{"formula": "Hf₃Ti₂N₅", "sg": "No. 139", "case": "Pb_{Hf} (site 2 of 2), sublattice concentration 1/15", "xc": "GAM", "remark": "doubtful: it includes the strain energy of another functional's geometry", "ΔE_sub [eV]": 7.1}
{"formula": "La₅Ru₃Al₂", "sg": "No. 199", "case": "Mn_{Ru}, sublattice concentration 1/12", "xc": "r²SCAN", "length of lattice vector a [Å]": 9.983, "average distance from the dopant site to its 6 nearest neighbors [Å]": 2.915, "lattice volume change on a per-atom basis [%]": 0.986}
{"formula": "MgTiIrAl(110)", "sg": "No. 216", "case": "t_film = 8.8 Å", "xc": "HSE12", "WF [eV]": 4.0}
{"formula": "Ir₃Pt(11-20)", "sg": "No. 166", "case": "t_film = 6.8 Å", "xc": "PET-MAD-S 1.6 (machine-learned potential)", "surface energy γ [J/m²]": 2.6}
{"formula": "Mg₂ZnGa₉", "sg": "No. 123", "case": "Al_{Ga} (site 3 of 4), sublattice concentration 1/18", "xc": "r²SCAN", "remark": "doubtful: the cells may differ in a second way, such as a distortion that only some of them made, so their differences needn't come from the stated change", "ΔE_sub [eV]": 0.1}
{"formula": "InCl3", "sg": "C2/m", "xc": "HSE06+D3", "Hill shear modulus [GPa]": 6.54, "Hill-averaged Young's modulus [GPa]": 16.80, "Hill-averaged Poisson ratio": 0.285}
{"formula": "stishovite (SiO2)", "sg": "P42/mnm", "case": "neutral O interstitial, 24-atom cell, O-rich", "xc": "PBEsol+D3(BJ)", "remark": "doubtful: it includes the strain energy of another functional's geometry", "formation energy E_f [eV]": 5.3}
{"formula": "Zr₃SSe₅", "sg": "No. 156", "case": "Sn_{Zr} (site 1 of 3), sublattice concentration 1/12", "xc": "r²SCAN+D3(BJ)", "length of lattice vector a [Å]": 3.776, "unit-cell edge length c [Å]": 18.32, "average distance from the dopant site to its 6 nearest neighbors [Å]": 2.662, "lattice volume change on a per-atom basis [%]": 0.294}
{"formula": "Mg2Cd3S5", "sg": "I-4m2", "case": "(100) surface, 6.1 Å film", "xc": "HSE12s", "EA [eV]": 3.5}
{"formula": "Hf₅NbN₆", "sg": "No. 155", "case": "Hf_{Nb}×, 48-atom host supercell", "xc": "HSE06", "electronic density of states near the Fermi level (within about 0.4 eV) [states/eV per atom]": 0.222}
{"formula": "InAlP₂", "sg": "No. 8", "case": "Se_{P} (site 1 of 6), sublattice concentration 1/18", "xc": "r²SCAN+D3(BJ)", "remark": "doubtful", "ΔE_sub [eV]": 0.5}
{"formula": "Ni₄AuAl₃", "sg": "No. 123", "case": "V_{Au}×, 32-atom host supercell", "xc": "BLYP", "remark": "doubtful: the average over energy may be far from the value at the Fermi level itself, and can even change the other way", "electronic density of states near the Fermi level (within about 0.4 eV) [states/eV per atom]": 0.473}